DFT results

Compound, Space group, Theory, Remark, Energy relative to the composition-weighted average of BiNbO4 and SbNbO4 in their I41/a forms [meV/atom]
BiSbNb2O8, "I-4, tetragonal", r²SCAN+D3(BJ)-ATM, doubtful: the cell and its end members may not have kept one structure, 2.313